Calculated properties

Crystal  Space group  Method  Result
tristrontium aluminate  I4/mmm, no. 139  the study of doping limits (r²SCAN, against HSE06's band edges)  n-type doping limit below the conduction-band bottom 0.62 eV; p-type doping limit above the valence-band top 0.41 eV
CuGeAsS  R3m, no. 160  the study of doping limits (r²SCAN, against HSE06's band edges)  n-type doping limit below the conduction-band bottom -0.476 eV; p-type doping limit above the valence-band top -0.77 eV
ZnSn(BO3)2  R-3, no. 148  the study of doping limits (r²SCAN+rVV10, against HSE06's band edges)  n-type doping limit below the conduction-band bottom 0.774 eV; p-type doping limit above the valence-band top 1.89 eV
1T-Sc2CCl2  -  the study of doping limits (r²SCAN+rVV10, against HSE06's band edges)  n-type doping limit below the conduction-band bottom -1.78 eV; p-type doping limit above the valence-band top 0.75 eV
Al4TiO8  C2/m, no. 12  the study of doping limits (r²SCAN, against HSE06's band edges)  n-type doping limit below the conduction-band bottom 0.05 eV; p-type doping limit above the valence-band top 2.01 eV
BeCdGe2Sb4  I-4  the study of doping limits (r²SCAN, against HSE06's band edges)  n-type doping limit below the conduction-band bottom 0.03 eV; p-type doping limit above the valence-band top -0.26 eV
CuNb3O8  P21/c  the study of doping limits (r²SCAN, against HSE06's band edges)  n-type doping limit below the conduction-band bottom 1.16 eV; p-type doping limit above the valence-band top -0.04 eV
Ag2HgSnTe2S2  C2, no. 5  the study of doping limits (r²SCAN+rVV10, against HSE06's band edges)  n-type doping limit below the conduction-band bottom -0.09 eV; p-type doping limit above the valence-band top 0.20 eV; higher doping limit 0.20 eV
Zn2Ga2O5  R3m  the study of doping limits (r²SCAN, against HSE06's band edges)  n-type doping limit below the conduction-band bottom 0.027 eV; p-type doping limit above the valence-band top 1.95 eV
Li2CdSiTe4  I-42m, no. 121  the study of doping limits (r²SCAN, against HSE06's band edges)  n-type doping limit below the conduction-band bottom 0.80 eV; p-type doping limit above the valence-band top 0.71 eV
Tm3Cu3Bi4  I-43d  the study of doping limits (r²SCAN, against HSE06's band edges)  n-type doping limit below the conduction-band bottom 0.29 eV; p-type doping limit above the valence-band top -0.56 eV
Ag2MgSnSe4  I-42m, no. 121  the study of doping limits (r²SCAN+rVV10, against HSE06's band edges)  n-type doping limit below the conduction-band bottom 0.218 eV; p-type doping limit above the valence-band top 0.21 eV
SnSi2O6  C2/c  the study of doping limits (r²SCAN, against HSE06's band edges)  n-type doping limit below the conduction-band bottom -0.75 eV
CuGePS  R3m, no. 160  the study of doping limits (r²SCAN, against HSE06's band edges)  n-type doping limit below the conduction-band bottom -0.28 eV; p-type doping limit above the valence-band top -0.67 eV; lower doping limit -0.67 eV
ordered AgIn0.5Ga0.5S2  I-42m, no. 121  the study of doping limits (r²SCAN, against HSE06's band edges)  n-type doping limit below the conduction-band bottom 0.09 eV
ordered Cd0.5Zn0.5Te  I-42d, no. 122  the study of doping limits (r²SCAN+rVV10, against HSE06's band edges)  n-type doping limit below the conduction-band bottom 0.09 eV; p-type doping limit above the valence-band top -0.45 eV
Cu2CdGeSe3S  Cm, no. 8  the study of doping limits (r²SCAN+rVV10, against HSE06's band edges)  n-type doping limit below the conduction-band bottom 0.34 eV; p-type doping limit above the valence-band top 0.05 eV; higher doping limit 0.34 eV
La12Sn5Se28  P1, no. 1  the study of doping limits (r²SCAN+rVV10, against HSE06's band edges)  n-type doping limit below the conduction-band bottom 0.11 eV; p-type doping limit above the valence-band top 0.70 eV
SrIn2P2  P63/mmc, no. 194  the study of doping limits (r²SCAN, against HSE06's band edges)  n-type doping limit below the conduction-band bottom -0.20 eV; p-type doping limit above the valence-band top -1.11 eV
CaTm2O4  Cmcm, no. 63  the study of doping limits (r²SCAN, against HSE06's band edges)  n-type doping limit below the conduction-band bottom -0.02 eV; p-type doping limit above the valence-band top 1.54 eV
SrAs2O6  P-31m  the study of doping limits (r²SCAN, against HSE06's band edges)  n-type doping limit below the conduction-band bottom 0.75 eV; p-type doping limit above the valence-band top 1.63 eV
NdBi2O4Cl  P4/mmm, no. 123  the study of doping limits (r²SCAN, against HSE06's band edges)  n-type doping limit below the conduction-band bottom -0.47 eV; p-type doping limit above the valence-band top 1.05 eV
ErBi2O4Cl  P4/mmm, no. 123  the study of doping limits (r²SCAN, against HSE06's band edges)  n-type doping limit below the conduction-band bottom -0.74 eV; p-type doping limit above the valence-band top 0.85 eV
CdZnSn2As4  I-4  the study of doping limits (r²SCAN+rVV10, against HSE06's band edges)  n-type doping limit below the conduction-band bottom -0.54 eV; p-type doping limit above the valence-band top -0.04 eV; lower doping limit -0.54 eV
BaGe2O5  Cmce  the study of doping limits (r²SCAN, against HSE06's band edges)  n-type doping limit below the conduction-band bottom 0.02 eV
Ra4Ti3O10  Fmm2, no. 42  the study of doping limits (r²SCAN, against HSE06's band edges)  n-type doping limit below the conduction-band bottom -0.18 eV; p-type doping limit above the valence-band top 1.20 eV
YInSe2  R-3m  the study of doping limits (r²SCAN+rVV10, against HSE06's band edges)  n-type doping limit below the conduction-band bottom 1.07 eV; p-type doping limit above the valence-band top -0.46 eV
aluminum antimonide  F-43m, no. 216  the study of doping limits (r²SCAN, against HSE06's band edges)  n-type doping limit below the conduction-band bottom -0.04 eV
MgAl2SiN4  I-42m  the study of doping limits (r²SCAN+rVV10, against HSE06's band edges)  n-type doping limit below the conduction-band bottom -0.02 eV; p-type doping limit above the valence-band top 1.93 eV; higher doping limit 1.93 eV
Cs2Cu2TiSe4  P42/mcm, no. 132  the study of doping limits (r²SCAN+rVV10, against HSE06's band edges)  n-type doping limit below the conduction-band bottom 0.32 eV; p-type doping limit above the valence-band top 0.06 eV; lower doping limit 0.06 eV
KZrS2F  P21/m  the study of doping limits (r²SCAN, against HSE06's band edges)  n-type doping limit below the conduction-band bottom -0.41 eV; p-type doping limit above the valence-band top 0.73 eV
ordered In0.5Al0.5N  Pna21, no. 33  the study of doping limits (r²SCAN, against HSE06's band edges)  n-type doping limit below the conduction-band bottom -1.32 eV; p-type doping limit above the valence-band top 0.28 eV